Computed values

CsCdUI6 (space group P312)
functional: HSE06 hybrid DFT
theoretical bandgap energy: 2.12 eV